Calculated properties

At the r²SCAN+rVV10 level, cubic Ag2O shows an E_form of -0.13 eV per atom. Experimentally, Ag2O (Pn-3m) has a formation enthalpy of -30.56 kJ/mol, or -0.1056 eV/atom (298 K).

According to r²SCAN, Mo2Si in I4/mcm has an E_form of -0.32 eV per atom.

According to r²SCAN+rVV10, SiTe2Se2 in Pca21 has an E_form of -0.27 eV per atom.

According to r²SCAN, Sc4AlN5 in I4/m has an E_form of -1.95 eV per atom.

At the r²SCAN level, Na3La9Gd4Ru4I20 in P1 shows an E_form of -1.32 eV per atom.

At the r²SCAN+rVV10 level, NiCoMoS4 in I-4 shows an E_form of -0.68 eV per atom.

At the r²SCAN level, MoFe3Au3ZnSn in P4mm shows an E_form of -0.03 eV per atom.

According to r²SCAN+rVV10, Sn3Sb2Se3 in Pm-3m has an E_form of -0.20 eV per atom.